Computed values

MS2 predicts that IrNi (space group Fd$\bar{3}$m) has a total magnetic moment per atom of 0.5 μB per atom.